## NaBaAs (space group F-43m)
MS2 results
remark: doubtful
harmonic mean of the directional hole effective masses: 1.177 m_0